Relaxed structures from a DFT study of F on N's site at the threading mixed (a+c) dislocation in GaN (P63mc)

They can include metastable forms and reference structures, such as a clean host or a free molecule. Learned potentials proposed many of the starting structures, and made any amorphous part.

The defect in the dipole's cell (FGa336N335, charge -2), relaxed in r2SCAN:
672
Lattice="19.2073 -19.3712 2.4399 18.9034 19.3712 -3.2153 0 0 10.3674" pbc="T T T"
N 13.802 12.018 -2.006
N 21.73 9.214 -1.757
N 17.008 11.979 -1.77
N 23.364 11.994 -1.766
N 20.209 11.978 -1.703
N 15.639 14.824 -1.625
N 18.817 14.757 -1.569
N 21.971 14.76 -1.586
Ga 28.049 7.447 -1.524
Ga 13.72 10.125 -1.459
Ga 26.464 10.162 -1.369
N 20.659 17.539 -1.371
N 17.486 17.571 -1.35
Ga 15.314 7.279 -1.336
Ga 26.62 4.714 -1.172
Ga 24.922 7.423 -1.214
Ga 16.925 10.106 -1.204
Ga 23.318 10.156 -1.163
Ga 15.411 12.934 -1.161
Ga 24.96 12.916 -1.162
Ga 18.56 7.344 -1.116
Ga 21.766 7.387 -1.083
Ga 20.139 10.127 -1.108
Ga 23.503 4.652 -0.975
Ga 18.62 12.891 -1.044
Ga 21.806 12.905 -1.044
Ga 20.331 4.612 -0.928
Ga 17.266 15.689 -0.878
Ga 20.419 15.673 -0.869
Ga 25.422 1.927 -0.784
Ga 19.12 1.827 -0.652
Ga 22.275 1.87 -0.691
Ga 35.325 0.956 -0.597
Ga 32.176 1.223 -0.648
Ga 19.106 18.453 -0.646
N 32.574 4.783 -0.377
N 7.085 4.648 -0.259
Ga 12.844 0.543 -0.123
Ga 34.16 3.763 -0.116
N 10.361 4.581 -0.086
Ga 9.884 0.848 0.048
N 8.867 7.404 -0.041
Ga 3.576 0.924 0.087
Ga 6.739 0.919 0.066
N 10.536 10.208 0.146
N 29.558 4.802 0.238
Ga 16.776 -3.796 0.299
Ga 5.449 3.704 0.286
N 12.13 7.317 0.266
Ga 8.659 3.674 0.354
N 13.74 4.398 0.442
N 27.988 7.475 0.416
Ga 7.215 6.483 0.469
N 13.76 10.142 0.506
Ga 11.931 3.583 0.582
N 15.344 7.265 0.634
N 26.418 10.187 0.575
N 12.204 -4.771 0.728
Ga 31.189 4.068 0.704
Ga 10.431 6.425 0.671
N 24.897 7.424 0.731
Ga 15.398 -6.588 0.825
F 32.012 -4.587 0.796
N 26.59 4.7 0.769
N 18.574 7.326 0.846
N 16.943 10.111 0.76
N 20.135 10.133 0.848
N 23.294 10.169 0.787
N 24.915 12.95 0.786
N 15.423 12.96 0.8
N 10.651 -7.436 0.886
N 17.12 4.5 0.929
Ga 29.613 6.6 0.868
N 21.763 7.379 0.87
Ga 12.095 9.212 0.928
N 18.612 12.914 0.915
N 21.779 12.93 0.909
Ga 31.372 -6.471 0.994
N 20.349 4.585 1.03
N 23.506 4.637 0.975
N 33.509 -1.691 1.089
N 28.623 2.017 1.064
Ga 13.681 6.291 1.06
Ga 28.029 9.271 1.056
N 17.222 15.728 1.076
N 20.382 15.71 1.084
N 7.566 -7.386 1.246
Ga 13.845 -4.057 1.184
N 25.442 1.906 1.171
Ga 13.729 12.034 1.216
Ga 12.283 -6.584 1.335
N 9.237 -4.665 1.279
N 30.284 -0.536 1.294
N 32.223 1.322 1.296
N 15.988 1.648 1.341
N 19.139 1.785 1.305
N 22.293 1.846 1.265
Ga 26.509 6.533 1.289
Ga 15.301 9.157 1.257
Ga 24.893 9.248 1.343
N 19.074 18.496 1.307
N 27.268 -0.784 1.41
N 35.356 1.026 1.365
Ga 28.195 3.838 1.353
Ga 16.962 6.391 1.427
Ga 18.531 9.192 1.449
Ga 10.702 -9.242 1.497
N 6.186 -4.606 1.522
N 24.17 -0.905 1.513
Ga 23.375 6.484 1.503
Ga 21.734 9.223 1.475
Ga 16.973 11.969 1.454
Ga 20.19 11.972 1.526
Ga 23.364 11.99 1.469
N 29.177 -3.457 1.574
Ga 33.421 -3.527 1.615
N 11.2 -1.983 1.569
N 21.032 -0.956 1.6
Ga 15.571 3.523 1.575
Ga 25.123 3.748 1.624
Ga 20.196 6.448 1.552
Ga 21.947 14.747 1.646
Ga 15.565 14.784 1.632
N 8.068 -1.846 1.704
N 14.746 -1.363 1.694
N 17.87 -1.05 1.695
Ga 18.796 3.653 1.728
Ga 21.986 3.702 1.731
Ga 18.773 14.744 1.662
Ga 9.177 -6.504 1.788
N 26.105 -3.659 1.796
N 4.916 -1.827 1.797
Ga 35.159 -0.85 1.822
N 12.821 0.574 1.806
N 34.143 3.856 1.82
Ga 10.839 -3.821 1.857
N 22.957 -3.705 1.855
Ga 32.082 -0.628 1.868
Ga 27.1 1.057 1.864
Ga 30.312 1.393 1.923
Ga 17.461 17.534 1.876
Ga 20.631 17.517 1.857
N 19.831 -3.746 1.975
N 3.604 0.947 2.042
N 6.763 0.945 2.02
N 9.896 0.887 1.999
Ga 20.778 0.915 2.028
Ga 23.934 0.958 1.954
N 23.073 -14.722 2.142
N 21.606 -6.491 2.145
N 24.799 -6.465 2.096
Ga 28.943 -1.675 2.059
Ga 17.646 0.837 2.081
Ga 33.824 2 2.132
N 19.901 -14.725 2.209
N 23.264 -9.229 2.238
N 28.063 -6.415 2.228
N 16.75 -3.879 2.234
Ga 7.785 -3.705 2.155
Ga 25.825 -1.783 2.202
Ga 14.644 0.584 2.243
N 5.475 3.725 2.244
N 21.63 -11.983 2.271
N 24.83 -11.965 2.257
N 20.088 -9.252 2.344
N 26.488 -9.195 2.305
N 18.464 -6.54 2.349
Ga 4.664 -3.688 2.293
Ga 22.672 -1.836 2.294
N 8.688 3.705 2.316
N 16.781 -14.667 2.394
N 18.474 -11.975 2.433
Ga 19.524 -1.88 2.396
Ga 12.872 -1.393 2.406
Ga 9.71 -0.997 2.4
N 7.237 6.496 2.429
Ga 27.869 -4.463 2.499
Ga 16.374 -2.033 2.516
Ga 3.366 -0.918 2.533
Ga 6.533 -0.924 2.479
N 11.958 3.601 2.537
N 31.079 3.794 2.518
Ga 19.611 -18.453 2.569
N 16.938 -9.258 2.612
Ga 21.452 -4.622 2.632
Ga 24.605 -4.577 2.552
N 10.465 6.434 2.638
Ga 21.479 -15.682 2.747
Ga 11.56 1.708 2.727
Ga 8.387 1.827 2.747
Ga 5.218 1.858 2.74
N 15.341 -11.937 2.752
Ga 23.234 -7.366 2.797
Ga 26.455 -7.297 2.84
N 15.338 -6.56 2.763
Ga 18.367 -4.684 2.83
Ga 2.049 1.849 2.768
N 29.551 6.549 2.805
Ga 18.335 -15.685 2.856
Ga 20.064 -12.922 2.947
Ga 23.227 -12.901 2.86
Ga 21.698 -10.151 2.925
Ga 24.88 -10.111 2.9
Ga 20.083 -7.412 2.923
N 31.407 -6.347 2.903
Ga 32.68 4.692 2.868
N 12.129 9.189 2.902
N 13.792 -9.24 3.008
N 13.723 -3.775 3.001
Ga 7.103 4.627 2.962
N 13.74 6.292 3.039
N 27.98 9.248 2.996
Ga 18.553 -10.168 3.111
Ga 28.09 -10.092 3.052
Ga 10.361 4.542 3.126
Ga 16.938 -12.897 3.181
N 12.211 -11.894 3.193
Ga 16.967 -7.443 3.223
Ga 29.716 -7.239 3.203
N 26.454 6.495 3.232
Ga 8.855 7.4 3.174
N 15.355 9.126 3.227
N 13.836 11.947 3.177
N 12.219 -6.525 3.274
Ga 15.311 -4.722 3.32
N 28.101 3.756 3.29
N 24.866 9.235 3.289
Ga 15.418 -10.147 3.445
N 10.645 -9.205 3.438
N 16.996 6.364 3.392
N 18.556 9.182 3.409
N 21.731 9.214 3.427
Ga 10.501 10.228 3.35
N 17.019 11.968 3.417
N 23.365 11.994 3.418
N 33.261 -3.519 3.497
N 15.534 3.52 3.522
Ga 29.703 4.745 3.485
N 20.19 6.425 3.508
N 23.342 6.457 3.453
Ga 12.082 7.304 3.473
N 20.213 11.976 3.482
Ga 13.835 -12.809 3.593
N 25.056 3.705 3.569
N 15.716 14.81 3.571
N 18.839 14.758 3.618
N 21.979 14.76 3.598
Ga 13.844 -7.448 3.668
N 9.117 -6.461 3.731
N 18.762 3.62 3.687
N 21.936 3.664 3.684
Ga 13.768 4.422 3.674
Ga 28.05 7.447 3.66
Ga 13.728 10.104 3.724
N 10.741 -3.736 3.792
N 35.141 -0.813 3.775
N 32.1 -0.608 3.805
N 27.03 1.027 3.819
Ga 15.318 7.268 3.848
Ga 26.464 10.162 3.815
N 20.664 17.54 3.814
N 17.497 17.57 3.835
Ga 12.273 -10.112 3.866
N 23.864 0.913 3.91
N 30.272 1.328 3.864
Ga 12.355 -4.727 3.974
N 28.843 -1.65 4.012
N 17.596 0.793 4.03
N 20.719 0.866 3.98
Ga 26.62 4.714 4.012
Ga 24.922 7.423 3.97
Ga 16.927 10.101 3.978
Ga 23.318 10.156 4.021
Ga 15.402 12.929 4.003
Ga 24.961 12.916 4.021
Ga 10.719 -7.419 4.131
Ga 31.46 -4.273 4.059
N 7.719 -3.654 4.1
N 33.834 2.074 4.083
Ga 17.086 4.548 4.145
Ga 18.562 7.341 4.067
Ga 21.767 7.387 4.101
Ga 20.139 10.127 4.075
Ga 18.62 12.892 4.136
Ga 21.807 12.906 4.139
N 4.614 -3.646 4.243
N 22.601 -1.888 4.247
N 25.743 -1.831 4.158
N 14.604 0.553 4.176
Ga 23.503 4.653 4.209
N 19.462 -1.937 4.349
Ga 33.497 -1.733 4.347
N 12.816 -1.321 4.341
Ga 28.577 2.071 4.297
Ga 20.331 4.611 4.256
Ga 17.278 15.688 4.314
Ga 20.427 15.673 4.315
N 6.479 -0.877 4.435
N 9.651 -0.945 4.359
Ga 25.419 1.931 4.4
N 19.639 -18.42 4.526
Ga 7.593 -7.388 4.488
Ga 9.268 -4.692 4.523
N 24.538 -4.63 4.506
N 27.728 -4.566 4.466
N 16.365 -2.115 4.465
N 3.322 -0.876 4.487
Ga 30.273 -0.566 4.543
Ga 32.174 1.231 4.539
Ga 19.121 1.826 4.531
Ga 22.274 1.87 4.493
Ga 19.108 18.454 4.537
N 21.383 -4.671 4.581
Ga 35.335 0.969 4.595
Ga 15.971 1.722 4.564
N 21.499 -15.66 4.701
Ga 24.164 -0.882 4.745
Ga 27.265 -0.768 4.651
N 11.497 1.79 4.684
N 2.007 1.89 4.722
N 5.178 1.897 4.695
N 8.35 1.873 4.704
N 18.346 -15.648 4.806
N 23.235 -12.889 4.815
N 23.2 -7.393 4.752
N 26.442 -7.341 4.806
N 18.28 -4.746 4.773
Ga 6.179 -4.622 4.759
Ga 11.149 -2.07 4.804
Ga 21.02 -0.921 4.829
N 32.573 4.783 4.807
N 20.057 -12.906 4.897
N 21.678 -10.155 4.876
N 24.881 -10.119 4.858
N 20.029 -7.437 4.871
Ga 29.293 -3.454 4.891
Ga 8.038 -1.879 4.931
Ga 14.722 -1.28 4.933
Ga 17.858 -0.99 4.918
N 7.085 4.648 4.924
N 28.119 -10.102 5.019
Ga 26.123 -3.627 5.016
Ga 4.888 -1.849 5.026
N 16.913 -12.87 5.123
N 18.515 -10.169 5.056
Ga 22.954 -3.674 5.085
Ga 12.844 0.543 5.06
Ga 34.161 3.766 5.069
N 10.361 4.581 5.098
N 8.866 7.401 5.142
N 16.893 -7.474 5.165
N 29.766 -7.266 5.174
Ga 19.828 -3.708 5.21
Ga 9.884 0.848 5.232
Ga 6.74 0.919 5.25
Ga 18.09 -17.51 5.278
Ga 24.793 -6.42 5.32
N 15.187 -4.816 5.256
Ga 3.578 0.925 5.271
N 10.533 10.201 5.328
Ga 19.953 -14.759 5.442
Ga 23.108 -14.746 5.371
N 15.362 -10.16 5.385
Ga 21.612 -6.46 5.375
Ga 28.037 -6.333 5.44
N 29.559 4.801 5.422
N 12.13 7.317 5.45
N 13.775 -12.833 5.532
Ga 21.661 -11.989 5.504
Ga 24.841 -11.965 5.482
Ga 23.275 -9.21 5.467
Ga 26.478 -9.168 5.525
Ga 16.776 -3.797 5.482
Ga 5.45 3.704 5.469
Ga 8.659 3.674 5.538
Ga 16.854 -14.719 5.634
Ga 20.118 -9.24 5.58
N 13.766 -7.481 5.607
Ga 18.489 -6.51 5.59
N 13.741 4.398 5.627
N 27.988 7.474 5.6
Ga 18.527 -11.993 5.672
Ga 7.214 6.482 5.652
N 13.755 10.142 5.699
N 12.21 -10.135 5.805
Ga 11.932 3.582 5.766
N 15.344 7.265 5.82
N 26.418 10.187 5.759
Ga 16.988 -9.268 5.853
N 12.204 -4.771 5.911
N 31.959 -4.614 5.874
Ga 31.189 4.066 5.889
Ga 10.431 6.424 5.855
N 24.897 7.424 5.915
N 16.942 10.11 5.944
Ga 15.409 -11.973 5.994
Ga 15.398 -6.588 6.008
N 26.591 4.698 5.953
N 18.575 7.326 6.03
N 20.134 10.133 6.032
N 23.293 10.17 5.971
N 15.411 12.949 5.977
N 24.914 12.95 5.97
N 10.652 -7.436 6.07
Ga 31.448 -6.377 6.134
N 17.12 4.5 6.114
Ga 29.612 6.599 6.052
N 21.764 7.379 6.054
Ga 12.091 9.21 6.111
N 18.607 12.913 6.097
N 21.777 12.931 6.093
N 28.625 2.012 6.249
N 20.349 4.585 6.215
N 23.506 4.636 6.159
Ga 13.68 6.292 6.244
Ga 28.029 9.271 6.24
Ga 13.85 -9.272 6.252
N 33.53 -1.71 6.295
N 17.198 15.722 6.271
N 20.373 15.709 6.27
Ga 12.279 -11.936 6.436
N 7.567 -7.386 6.43
Ga 13.845 -4.057 6.367
N 22.293 1.846 6.449
N 25.442 1.904 6.355
Ga 15.3 9.158 6.438
Ga 13.723 12.034 6.387
Ga 12.283 -6.584 6.518
N 9.239 -4.665 6.463
N 30.287 -0.549 6.473
N 32.222 1.316 6.481
N 15.988 1.648 6.525
N 19.14 1.785 6.489
Ga 28.196 3.834 6.537
Ga 26.509 6.532 6.473
Ga 24.893 9.248 6.527
N 19.066 18.493 6.492
N 27.267 -0.79 6.593
N 35.36 1.018 6.554
Ga 16.962 6.392 6.611
Ga 18.53 9.192 6.632
Ga 16.966 11.971 6.628
Ga 10.702 -9.242 6.68
N 6.189 -4.606 6.706
Ga 33.317 -3.634 6.69
N 24.169 -0.906 6.697
Ga 20.196 6.448 6.735
Ga 23.375 6.483 6.687
Ga 21.733 9.224 6.658
Ga 20.187 11.973 6.707
Ga 23.363 11.991 6.652
N 29.193 -3.476 6.823
N 11.2 -1.983 6.753
N 21.031 -0.956 6.784
Ga 15.57 3.524 6.757
Ga 25.124 3.747 6.808
Ga 18.758 14.742 6.841
Ga 21.941 14.747 6.829
Ga 15.505 14.787 6.767
N 8.069 -1.846 6.888
N 14.746 -1.362 6.878
N 17.87 -1.049 6.878
Ga 18.796 3.654 6.912
Ga 21.986 3.702 6.915
Ga 9.178 -6.504 6.972
Ga 10.84 -3.821 7.041
N 22.955 -3.705 7.038
N 26.096 -3.66 6.971
N 4.918 -1.827 6.981
Ga 35.156 -0.869 7.011
Ga 32.091 -0.646 7.042
N 12.821 0.575 6.99
Ga 27.101 1.054 7.048
N 34.143 3.854 7.004
Ga 20.625 17.517 7.04
Ga 23.934 0.958 7.139
Ga 30.314 1.379 7.106
Ga 17.447 17.531 7.056
N 18.053 -17.459 7.232
N 19.831 -3.746 7.159
N 3.606 0.948 7.227
N 6.764 0.946 7.204
N 9.897 0.888 7.183
Ga 20.778 0.915 7.212
N 23.074 -14.722 7.325
N 21.605 -6.491 7.328
N 24.797 -6.465 7.28
Ga 7.787 -3.705 7.339
Ga 28.937 -1.67 7.25
Ga 17.646 0.838 7.264
Ga 33.825 1.995 7.314
N 19.903 -14.723 7.392
N 24.83 -11.966 7.44
N 23.263 -9.23 7.421
N 28.057 -6.422 7.409
N 16.749 -3.879 7.418
Ga 25.821 -1.784 7.386
Ga 14.644 0.584 7.427
N 5.476 3.726 7.427
N 21.63 -11.983 7.455
N 20.088 -9.252 7.528
N 26.486 -9.199 7.488
N 18.463 -6.539 7.533
Ga 4.668 -3.687 7.477
Ga 22.671 -1.835 7.478
N 8.689 3.706 7.5
N 16.782 -14.666 7.578
N 18.474 -11.974 7.617
Ga 19.523 -1.88 7.58
Ga 12.872 -1.393 7.59
Ga 9.71 -0.997 7.584
N 7.238 6.497 7.613
Ga 24.599 -4.578 7.737
Ga 27.824 -4.471 7.683
Ga 16.373 -2.033 7.699
Ga 3.369 -0.918 7.717
Ga 6.535 -0.923 7.663
N 11.959 3.603 7.721
N 31.079 3.795 7.703
Ga 19.615 -18.45 7.754
N 16.938 -9.258 7.795
Ga 21.451 -4.622 7.816
N 10.466 6.438 7.822
Ga 21.48 -15.682 7.931
N 15.34 -11.937 7.936
N 15.337 -6.56 7.947
Ga 11.56 1.709 7.911
Ga 8.388 1.828 7.931
Ga 5.219 1.859 7.924
Ga 18.337 -15.681 8.041
Ga 23.227 -12.901 8.044
Ga 23.232 -7.367 7.98
Ga 26.448 -7.302 8.022
Ga 18.367 -4.684 8.013
Ga 2.05 1.849 7.952
N 29.55 6.549 7.989
Ga 20.064 -12.921 8.131
Ga 21.697 -10.151 8.109
Ga 24.878 -10.113 8.083
Ga 20.082 -7.412 8.107
N 31.381 -6.38 8.088
Ga 7.104 4.627 8.146
Ga 32.681 4.691 8.052
N 12.128 9.201 8.087
Ga 28.086 -10.097 8.232
N 13.791 -9.24 8.192
N 13.722 -3.775 8.185
N 13.739 6.298 8.222
N 27.979 9.248 8.18
Ga 18.552 -10.168 8.295
Ga 10.362 4.544 8.31
Ga 16.938 -12.896 8.365
N 12.21 -11.894 8.377
Ga 16.967 -7.442 8.406
Ga 29.692 -7.264 8.359
N 26.454 6.495 8.416
Ga 8.855 7.401 8.359
N 15.345 9.148 8.409
N 12.219 -6.525 8.458
Ga 15.311 -4.722 8.504
N 28.1 3.755 8.473
N 24.866 9.235 8.473
Ga 10.492 10.218 8.545
Ga 15.417 -10.147 8.628
N 10.645 -9.205 8.622
Ga 31.201 -4.375 8.564
N 33.161 -3.579 8.649
N 16.991 6.372 8.576
N 23.342 6.456 8.637
N 18.552 9.187 8.592
N 15.533 3.523 8.705
Ga 29.703 4.745 8.668
N 20.188 6.427 8.692
Ga 12.083 7.308 8.659
Ga 13.835 -12.809 8.777
N 25.057 3.702 8.753
Ga 13.843 -7.448 8.851
N 9.116 -6.46 8.915
N 18.76 3.622 8.87
N 21.935 3.664 8.868
Ga 13.768 4.425 8.858
Ga 12.272 -10.112 9.05
N 10.741 -3.736 8.976
N 35.116 -0.835 8.964
N 32.089 -0.613 8.982
N 27.035 1.018 9.004
N 30.271 1.327 9.047
N 23.865 0.912 9.094
Ga 12.355 -4.727 9.158
N 28.86 -1.665 9.2
N 17.596 0.794 9.214
N 20.719 0.867 9.164
Ga 10.718 -7.418 9.315
N 7.718 -3.654 9.284
N 25.747 -1.834 9.342
N 33.831 2.071 9.264
Ga 17.084 4.552 9.327
N 4.61 -3.646 9.427
N 22.602 -1.888 9.431
N 14.604 0.554 9.36
N 19.462 -1.937 9.533
Ga 33.451 -1.793 9.486
N 12.816 -1.321 9.524
N 9.651 -0.945 9.543
Ga 28.577 2.072 9.48
N 27.71 -4.58 9.64
N 16.365 -2.114 9.649
N 6.477 -0.877 9.619
N 19.642 -18.419 9.71
Ga 7.592 -7.388 9.672
Ga 9.267 -4.691 9.707
N 24.538 -4.629 9.691
N 3.319 -0.877 9.671
Ga 30.273 -0.56 9.732
Ga 15.971 1.723 9.747
N 21.383 -4.671 9.765
Ga 27.273 -0.779 9.84
N 21.5 -15.66 9.885
N 23.199 -7.394 9.935
Ga 6.177 -4.622 9.943
Ga 24.167 -0.883 9.929
N 11.497 1.791 9.868
N 2.005 1.889 9.906
N 5.176 1.897 9.879
N 8.349 1.874 9.887
N 18.347 -15.649 9.991
N 23.235 -12.889 9.999
N 24.88 -10.12 10.042
N 26.439 -7.346 9.989
N 18.28 -4.746 9.957
Ga 11.149 -2.07 9.988
Ga 21.02 -0.921 10.013
N 20.057 -12.906 10.081
N 21.678 -10.155 10.06
N 20.028 -7.437 10.054
Ga 29.289 -3.481 10.055
Ga 8.037 -1.879 10.115
Ga 14.722 -1.279 10.116
Ga 17.858 -0.99 10.101
N 18.515 -10.169 10.24
N 28.118 -10.098 10.202
Ga 26.123 -3.628 10.212
Ga 4.885 -1.849 10.209
N 16.912 -12.87 10.307
N 16.893 -7.474 10.349
Ga 22.953 -3.674 10.27
N 29.761 -7.253 10.359
N 15.187 -4.816 10.44
Ga 19.828 -3.707 10.394
Ga 18.09 -17.513 10.462
Ga 24.79 -6.42 10.504
Ga 19.953 -14.759 10.626
Ga 23.108 -14.746 10.555
N 15.362 -10.16 10.569
Ga 21.612 -6.46 10.559
Ga 28.018 -6.327 10.629
N 13.775 -12.833 10.716
Ga 21.661 -11.99 10.688
Ga 24.841 -11.965 10.666
Ga 23.274 -9.21 10.651
Ga 26.475 -9.17 10.712
Ga 16.854 -14.72 10.817
Ga 20.118 -9.241 10.764
N 13.766 -7.481 10.791
Ga 18.489 -6.51 10.773
Ga 18.527 -11.993 10.856
N 12.21 -10.135 10.989
Ga 16.988 -9.268 11.037
Ga 15.409 -11.973 11.178
Ga 13.85 -9.272 11.435
Ga 12.279 -11.936 11.619
N 18.047 -17.465 12.416
